First-principles data

crystal  space group  system  theory  remark  result
AuSn2Sb  R3m  neutral Sn interstitial, 28-atom cell  DFT-PBEsol  doubtful: the cell, or its vacuum, may be too small for this result  near-Fermi-level density of states (DOS, window half-width ≈ 0.4 eV) 0.452 states/eV per atom
monoclinic RuRh2Pt6  C2/m  neutral vacancy on the Pt sublattice (V_Pt) (next to 6 Pt, 5 Rh and 1 Ru), 36-atom supercell, elemental reference states  r²SCAN+D3(BJ)-ATM+SOC  doubtful: it includes the strain energy of another functional's geometry  energy of formation 1.32 eV
TiSnPtS6  R3  sheet, 4 layers  DFT (LDA)  doubtful: the cells may differ in a second way, such as a distortion that only some of them made, so their differences needn't come from the stated change  ionization potential (IP) 6.50 eV
orthorhombic Ag6InSb  Pmm2  -  BLYP  -  near-Fermi-level density of states (DOS, window half-width ≈ 0.4 eV) 0.278 states/eV per atom